HSE06 on r2SCAN geometries predicts that Sn-doped BAs (F-43m, 3.12% of B sites substituted, 1.1×10²¹ cm⁻³) (neutral dopants on a regular lattice, r2SCAN cell of the dopant-free crystal, SOC off) (remark: not checked against measurements) has a penetration of the Fermi level into the conduction band of the impurity-free host with as many electrons in a uniform positive background of 0.308 eV.
TASK on r2SCAN geometries predicts that InGaZnO4 (R3m) with I on 1.56% of the O sites (7.7×10²⁰ cm⁻³) (crystal with Ga and Zn in separate layers, periodic array of neutral dopants, site beside 1 Ga and 3 Zn, at the undoped r2SCAN lattice, no spin-orbit coupling) (remark: not checked against measurements) has an ε$_{F}$ − ε$_{c}$ of 0.945 eV.